Computed values

Crystal; Case; Functional; Remark; ⁶⁷Zn quadrupole coupling constant (C_Q) [MHz]; EFG tensor asymmetry
InGaZnO4 in a low-density amorphous state at 4.75 g/cm³; "Zn atom (bonded to 3 O; to 4 O without the defect; 2.56 Å from the defect) at an O vacancy (charge 0; the missing O was bonded to 1 In and 2 Zn; nearest metals In at 2.0 Å, Zn at 2.2 Å, Zn at 2.6 Å, Ga at 3.1 Å and Ga at 3.3 Å)"; r2SCAN; "such values missed their lab check; a learned potential made the glass; includes a lasting rearrangement of the glass"; 47.0; 0.79